DFT results

clean Co(0001) compared with amorphous SiO2 with an OH density of 4.1 nm⁻², initial uptake of HfCl4 after the inhibitor ethanol (100 Pa; a layer with a one-molecule gap in each cell wherever it stays), precursor pressure of 10 Pa by transition-state theory on r2SCAN+rVV10 (no better than guessing on published processes) (remark: this method missed its lab check on sticking probabilities; first steps on ideal surfaces, not a film's selectivity; one patch of a glass that a learned potential made; the limits are for a further step that takes 1 s or no time; the slab has a lower form; this approach missed its lab check on selectivity; uptake on Co(0001) is rough) → log10 uptake-rate ratio, Co(0001) over SiO2, at 150 °C (lower bound) -5.0, log10 uptake-rate ratio, Co(0001) over SiO2, at 350 °C (lower bound) -4.8, upper limit of the common logarithm of the uptake rate on Co(0001) divided by that on SiO2, 150 °C -3.8, upper limit of the common logarithm of the uptake rate on Co(0001) divided by that on SiO2, 350 °C -3.5